Calculated properties

DFT (r2SCAN) predicts that Zr4TiGa3 (space group Pmm2) has an absorptive part of the interband relative permittivity at 0.5 eV of 59, an absorptive part of the interband relative permittivity at 0.75 eV of 30, an absorptive part of the interband relative permittivity at 1 eV of 27, an absorptive part of the interband relative permittivity at 1.25 eV of 30, an absorptive part of the interband relative permittivity at 1.5 eV of 25 and an absorptive part of the interband relative permittivity at 2 eV of 21.

DFT (r2SCAN) gives CuZn3 (space group Pmmn) an absorptive part of the interband relative permittivity at 3 eV of 22 and an absorptive part of the interband relative permittivity at 5 eV of 4.1.

DFT (r2SCAN) gives Ag4ZnIn (space group C2/m) an absorptive part of the interband relative permittivity at 3 eV of 8.6 and an absorptive part of the interband relative permittivity at 5 eV of 3.0.

DFT (r2SCAN) predicts that YPdPt2Ge2 (space group P-3m1) has an absorptive part of the interband relative permittivity at 0.5 eV of 57, an absorptive part of the interband relative permittivity at 0.75 eV of 43, an absorptive part of the interband relative permittivity at 1 eV of 27, an absorptive part of the interband relative permittivity at 1.25 eV of 22, an absorptive part of the interband relative permittivity at 1.5 eV of 16 and an absorptive part of the interband relative permittivity at 2 eV of 12.

DFT (r2SCAN) predicts that TmMgIn (space group P-62m) has an absorptive part of the interband relative permittivity at 0.5 eV of 23, an absorptive part of the interband relative permittivity at 0.75 eV of 28, an absorptive part of the interband relative permittivity at 1 eV of 40, an absorptive part of the interband relative permittivity at 1.25 eV of 39, an absorptive part of the interband relative permittivity at 1.5 eV of 43 and an absorptive part of the interband relative permittivity at 2 eV of 27.

DFT (r2SCAN) gives ZnInGa (space group C2/m) an absorptive part of the interband relative permittivity at 0.5 eV of 110, an absorptive part of the interband relative permittivity at 0.75 eV of 123, an absorptive part of the interband relative permittivity at 1 eV of 84, an absorptive part of the interband relative permittivity at 1.25 eV of 70, an absorptive part of the interband relative permittivity at 1.5 eV of 57 and an absorptive part of the interband relative permittivity at 2 eV of 30.

DFT (r2SCAN) gives SrIrZn2Ga (space group P4/mmm) an absorptive part of the interband relative permittivity at 3 eV of 15 and an absorptive part of the interband relative permittivity at 5 eV of 9.1.

DFT (r2SCAN) gives AuIn3Sn2S8 (space group R3m) an absorptive part of the interband relative permittivity at 3 eV of 5.5 and an absorptive part of the interband relative permittivity at 5 eV of 9.5.

DFT (r2SCAN) predicts that Ca3Al2Ge4 (space group C2/m) has an absorptive part of the interband relative permittivity at 3 eV of 20 and an absorptive part of the interband relative permittivity at 5 eV of 7.5.

DFT (r2SCAN) gives Cu3Au8Ga2 (space group P2/m) an absorptive part of the interband relative permittivity at 0.5 eV of 131, an absorptive part of the interband relative permittivity at 0.75 eV of 65, an absorptive part of the interband relative permittivity at 1 eV of 30, an absorptive part of the interband relative permittivity at 1.25 eV of 18, an absorptive part of the interband relative permittivity at 1.5 eV of 13 and an absorptive part of the interband relative permittivity at 2 eV of 6.7.

DFT (r2SCAN) gives Y6BSe3S2 (space group C2/m) an absorptive part of the interband relative permittivity at 3 eV of 3.8 and an absorptive part of the interband relative permittivity at 5 eV of 6.4.

DFT (r2SCAN) predicts that SrRh4Sb2 (space group P4_2/mnm) has an absorptive part of the interband relative permittivity at 3 eV of 11 and an absorptive part of the interband relative permittivity at 5 eV of 5.3.

DFT (r2SCAN) predicts that RhAg7 (space group Fm-3m) has an absorptive part of the interband relative permittivity at 0.5 eV of 37, an absorptive part of the interband relative permittivity at 0.75 eV of 29, an absorptive part of the interband relative permittivity at 1 eV of 49, an absorptive part of the interband relative permittivity at 1.25 eV of 32, an absorptive part of the interband relative permittivity at 1.5 eV of 37 and an absorptive part of the interband relative permittivity at 2 eV of 20.

DFT (r2SCAN) gives Mg8Ir2Ga (space group C2/m) an absorptive part of the interband relative permittivity at 0.5 eV of 63, an absorptive part of the interband relative permittivity at 0.75 eV of 48, an absorptive part of the interband relative permittivity at 1 eV of 48, an absorptive part of the interband relative permittivity at 1.25 eV of 36, an absorptive part of the interband relative permittivity at 1.5 eV of 34 and an absorptive part of the interband relative permittivity at 2 eV of 26.

DFT (r2SCAN) predicts that bcc Co has an absorptive part of the interband relative permittivity at 0.5 eV of 8.9, an absorptive part of the interband relative permittivity at 0.75 eV of 22, an absorptive part of the interband relative permittivity at 1 eV of 19, an absorptive part of the interband relative permittivity at 1.25 eV of 3.0, an absorptive part of the interband relative permittivity at 1.5 eV of 1.9 and an absorptive part of the interband relative permittivity at 2 eV of 5.4.

DFT (r2SCAN) gives TaNb2Ge6 (space group C222) an absorptive part of the interband relative permittivity at 3 eV of 26 and an absorptive part of the interband relative permittivity at 5 eV of 16.